Computed values

MS-B86bl gives monoclinic Ti2Si2O7 (C2/m) (under uniaxial strain of +0.75% in the [010] direction) a density of states N(E) averaged over approximately EF ± 0.4 eV of 0.280 states/eV per atom, a spin polarisation in the vicinity of the Fermi level of 99.70 % and a maximum spin magnetic moment on a single atom of 0.898 μB.
r2SCAN meta-GGA predicts that Ag2InSeS2 (Cc) (+1% biaxial strain in the (001) plane) (remark: doubtful: the average over energy may be far from the value at the Fermi level itself, and can even change the other way) has a density of states N(E) averaged over approximately EF ± 0.4 eV of 0.481 states/eV per atom.
r2SCAN+rVV10 gives tetragonal Al5RhRu5Nb (I-4m2) a density of states N(E) averaged over approximately EF ± 0.4 eV of 0.475 states/eV per atom.
DFT (PBEsol) gives hexagonal Cr3La2Si (P63/mmc) (at the lattice parameters of U2Cr3Si) a density of states N(E) averaged over approximately EF ± 0.4 eV of 1.142 states/eV per atom.
r2SCAN meta-GGA gives monoclinic VTa7C4 (Pm) a density of states N(E) averaged over approximately EF ± 0.4 eV of 0.273 states/eV per atom.
vdW-DF3-opt1 predicts that cubic Ni2GeS4 (Fd-3m) (+1.5% equibiaxial strain in (001)) has a density of states N(E) averaged over approximately EF ± 0.4 eV of 0.671 states/eV per atom, a strain energy of 1.379 meV/atom and an average in-plane stress (tensile positive) of 0.849 GPa.
DFT-LDA gives orthorhombic Rh5Lu2B4 (Fmmm) a density of states N(E) averaged over approximately EF ± 0.4 eV of 0.325 states/eV per atom.
r2SCAN meta-GGA gives MnTaMoIr (F-43m) (remark: doubtful) a density of states N(E) averaged over approximately EF ± 0.4 eV of 0.626 states/eV per atom, a spin polarisation in the vicinity of the Fermi level of 73.80 %, a maximum spin magnetic moment on a single atom of 3.627 μB and an orbital part of the moment on the most strongly magnetic element of 0.061 μB.
HSE06 hybrid DFT predicts that orthorhombic BiTi2Sc2Sb (Cmcm) has a density of states N(E) averaged over approximately EF ± 0.4 eV of 0.851 states/eV per atom.
HSE06 hybrid DFT predicts that Mg4Pd3Cu (Cmmm) has a density of states N(E) averaged over approximately EF ± 0.4 eV of 0.296 states/eV per atom.
r2SCAN meta-GGA predicts that orthorhombic Mo3VB4 (Cmc21) (Cmc21 configuration, 40% heteroatomic pairs) has a density of states N(E) averaged over approximately EF ± 0.4 eV of 0.490 states/eV per atom and a relative energy vs. Pm ordering of 3.506 meV/atom.
BLYP gives trigonal Ni7Cu5 (P3m1) a density of states N(E) averaged over approximately EF ± 0.4 eV of 1.083 states/eV per atom, a spin polarisation in the vicinity of the Fermi level of -45.33 % and a maximum spin magnetic moment on a single atom of 0.654 μB.
DFT-LDA predicts that trigonal ReTiTe4 (P-3m1) has a density of states N(E) averaged over approximately EF ± 0.4 eV of 0.718 states/eV per atom.
r2SCAN meta-GGA gives Cr6FeNi5 (Immm) a density of states N(E) averaged over approximately EF ± 0.4 eV of 0.941 states/eV per atom, a spin polarisation in the vicinity of the Fermi level of 55.88 % and a maximum spin magnetic moment on a single atom of 2.841 μB.
WC predicts that trigonal Co2Pt5SiGe3 (P3m1) has a density of states N(E) averaged over approximately EF ± 0.4 eV of 0.551 states/eV per atom.
HISS predicts that cubic FeMnTi2 (Pm-3m) has a density of states N(E) averaged over approximately EF ± 0.4 eV of 0.193 states/eV per atom, a spin polarisation in the vicinity of the Fermi level of -18.34 % and a maximum spin magnetic moment on a single atom of 3.682 μB.